Simulation summary

ZnCdSb2Te4Cl2 (C2/m) was studied in r²SCAN+SOC (remark: doubtful: it includes the strain energy of another functional's geometry), where its mixing energy relative to CdSbTe₂Cl and ZnSbTe₂Cl in the C2/m structure equals 16.64 meV per atom.